DFT results

When a monoclinic zinc molybdenum oxide(010) slab is calculated with r2SCAN+U, the adsorption energy of atomic hydrogen on a surface anion is -0.58 eV.

When a bismuth orthotantalate(010) slab (Pnna) is calculated with r2SCAN meta-GGA, the adsorption energy of atomic hydrogen on a surface anion is 0.37 eV.

When a calcium metavanadate(001) slab (Pnma) is calculated with r2SCAN meta-GGA, the adsorption energy of atomic hydrogen on a surface anion is -0.52 eV.

We ran r2SCAN+U on a CrFeO3(0001) slab (R-3) and found that its adsorption energy of atomic hydrogen on a surface anion is -0.70 eV.

When a Ti3FeKO8(20-1) slab (Cm) is calculated with r2SCAN+U, the adsorption energy of atomic hydrogen on a surface anion is -0.08 eV.

When an alpha-trizinc divanadate(010) slab is calculated with r2SCAN meta-GGA, the adsorption energy of atomic hydrogen on a surface anion is -0.22 eV.

When a Mn8MgSi10O30(001) slab (P1) is calculated with r2SCAN+U, the adsorption energy of atomic hydrogen on a surface anion is -1.07 eV.

When a V2TiO4(11-2) slab (P-1) (on: anion) is calculated with r2SCAN+U, the adsorption energy of atomic hydrogen on a surface anion is 0.45 eV.

When a V2HfO6(001) slab (C2/m) is calculated with r2SCAN+U, the adsorption energy of atomic hydrogen on a surface anion is -0.22 eV.

When an α-MnTe2O5(110) slab is calculated with r2SCAN+U, the adsorption energy of atomic hydrogen on a surface anion is -0.04 eV.

We ran r2SCAN+U on a MoCaO3(100) slab (Pnma) (on: anion) and found that its adsorption energy of atomic hydrogen on a surface anion is -0.74 eV.

We ran r2SCAN+U on the (110) surface of Zn3MnFe8O16 (P-4m2) and found that its adsorption energy of atomic hydrogen on a surface anion is -1.08 eV.

We ran r2SCAN+U on the (100) surface of Mg3Co3(AsO4)4 (P21/c) and found that its adsorption energy of atomic hydrogen on a surface anion is 0.22 eV.

We ran r2SCAN+U on a TaTiFeO6(100) slab (P42nm) (on: anion) and found that its adsorption energy of atomic hydrogen on a surface anion is -1.16 eV.

We ran r2SCAN+U on a V4CaO8(010) slab (Cm) and found that its adsorption energy of atomic hydrogen on a surface anion is -0.41 eV.

When a NpBa6O8(111) slab (Fm-3m) is calculated with r2SCAN meta-GGA, the adsorption energy of atomic hydrogen on a surface anion is 0.40 eV.

When the (0001) surface of Cr2UO6 (P-31m) (on: anion) is calculated with r2SCAN meta-GGA, the adsorption energy of atomic hydrogen on a surface anion is -0.83 eV.

When an orthorhombic neodymium orthochromite(100) slab is calculated with r2SCAN+U, the adsorption energy of atomic hydrogen on a surface anion is -0.46 eV.

We ran r2SCAN+U on a Ti8Gd7O26(1-12) slab (P1) and found that its adsorption energy of atomic hydrogen on a surface anion is -0.74 eV.

When a UFeSr2O6(10-1) slab (P21/c) is calculated with r2SCAN+U, the adsorption energy of atomic hydrogen on a surface anion is -0.78 eV.

We ran r2SCAN meta-GGA on the (210) surface of La2SnO5 (Pnma) (on: anion) and found that its adsorption energy of atomic hydrogen on a surface anion is -0.05 eV.

When a bismuth cobaltate(011) slab (Pnma) is calculated with r2SCAN+U, the adsorption energy of atomic hydrogen on a surface anion is -1.78 eV.

We ran r2SCAN meta-GGA on a pyrochlore In2Mn2O7(110) slab (on: anion) and found that its adsorption energy of atomic hydrogen on a surface anion is -1.87 eV.

When the (120) surface of V4O7 (P-1) (on: anion, u: V 2) is calculated with r2SCAN+U with 2 eV on V, the adsorption energy of atomic hydrogen on a surface anion is -1.11 eV.

When a VY3O6(110) slab (Cmc21) (on: anion) is calculated with r2SCAN+U, the adsorption energy of atomic hydrogen on a surface anion is 0.91 eV.

When the (01-12) surface of Li3Cr3TiO8 (R-3m) (on: anion) is calculated with r2SCAN+U, the adsorption energy of atomic hydrogen on a surface anion is -0.15 eV.

When a Mo3Li4O8(001) slab (C2) is calculated with r2SCAN+U, the adsorption energy of atomic hydrogen on a surface anion is -0.45 eV.

When a V2CrLi3O6(-111) slab (C2/m) (on: anion) is calculated with r2SCAN+U+rVV10, the adsorption energy of atomic hydrogen on a surface anion is 0.34 eV.

We ran r2SCAN meta-GGA on the (01-15) surface of Ba2SrV2O8 (R3m) (on: anion) and found that its adsorption energy of atomic hydrogen on a surface anion is 0.46 eV.

When the (010) surface of ZrV3O9 (Cc) is calculated with r2SCAN+U, the adsorption energy of atomic hydrogen on a surface anion is -0.65 eV.

We ran r2SCAN+U on a WScO4(010) slab (Cmmm) and found that its adsorption energy of atomic hydrogen on a surface anion is -0.19 eV.

We ran r2SCAN+U on a low-temperature orthorhombic NiLa2O4(001) slab and found that its adsorption energy of atomic hydrogen on a surface anion is -0.03 eV.